Computed values

formula  space group  system  theory  remark  result
dissociation of adsorbed CH2C into adsorbed CHC and H on the Co/Si-terminated CoSi2(110) surface  -  -  rev-vdW-DF2  -  C-H distance in the transition state (breaking bond) 1.55 Å; magnitude of the transition state's imaginary frequency (rigid slab) 843 cm-1; net Bader charge on the adsorbate in the transition state -1.90 e; zero-point correction to the forward barrier -0.16 eV
B19 AuCd  Pmma  r2SCAN structure, axes b < a < c  HSE06 + Boltzmann transport with a constant relaxation time  the same calculation in r2SCAN missed its lab check on Hall coefficients for a constant mean free path; the mean Hall coefficient's sign depends on the scattering that is assumed  ordinary weak-field Hall coefficient at 295 K (negative if electron-like) (field along a) 0.064 ×10⁻¹⁰ m³/C; ordinary weak-field Hall coefficient at 295 K (negative if electron-like) (field along b) -0.122 ×10⁻¹⁰ m³/C; ordinary weak-field Hall coefficient at 295 K (negative if electron-like) (field along c) 0.029 ×10⁻¹⁰ m³/C; ordinary weak-field Hall coefficient at 295 K (negative if electron-like) (averaged over directions) -0.010 ×10⁻¹⁰ m³/C
B impurity at the bcc Mo Σ5 (310)[001] symmetric tilt GB  -  interstitial impurity, 6.37 impurity atoms per nm²  PBEsol + Landauer transport  the same calculation in r2SCAN missed its lab check on pure metals' clean boundaries; the solute changed the boundary's structure  specific resistance added to the clean boundary's 0.728 fΩ m²; specific resistance 1.36 fΩ m²; mean electron reflection probability 63.3 %; Landauer conductance per area 0.4641 ×10¹⁵ S/m²
CF2 adsorbed on bare MgO(100)  -  coverage 0.71 per nm², reacted: split into CO (with O from the surface, on Mg) and 2 × F (on Mg), 2 C-F bonds opened  RPBE-D3//r²SCAN+rVV10  not checked against measurements; other products may be lower  reactive adsorption energy from the gas (negative if exothermic) -3.67 eV
free-standing TiO2(100) thin film (rutile, P42/mnm, 6 cation layers)  -  2×2 cell, with 1 × (O replaced by 2 F) on each face per 54 Å² cell  one-shot HSE06 on r²SCAN+rVV10 orbitals and geometries  not checked against measurements; the k-mesh can miss a band edge  ionisation energy (face with the higher vacuum level) 8.84 eV; ionisation energy (face with the lower vacuum level) 8.81 eV
free pair of neutral argon and indium atoms  -  energies in the center-of-mass system, classical scattering by the repulsive branch of the lowest state identified  scalar-relativistic ωB97M-V  not checked against measurements  momentum-transfer cross section (at 100 eV) 4.44 Å²; momentum-transfer cross section (at 300 eV) 2.59 Å²; momentum-transfer cross section (at 1000 eV) 1.36 Å²; momentum-transfer cross section (at 3000 eV) 0.666 Å²
gas-phase reaction Zn(OEt)2 + H2O → Zn(OH)(OEt) + EtOH  -  -  PBE0-D3(BJ)  -  magnitude of the transition state's imaginary frequency 899 cm-1; O-H distance in the transition state (breaking bond) 1.203 Å; Zn-O distance in the transition state (breaking bond) 1.956 Å; O-H distance in the transition state (forming bond) 1.223 Å; Zn-O distance in the transition state (forming bond) 1.977 Å
AlO_ads on tungsten (110)  -  -  rev-vdW-DF2  this method missed its lab check  formation energy (against Al(s), H2O(g) and H2(g)) -2.07 eV